DFT results

AcAlIO6 in P312, no. 149 by r²SCAN => average Al Bader charge 2.59 e, average Ac Bader charge 2.42 e, average I Bader charge 2.98 e, average O Bader charge -1.33 e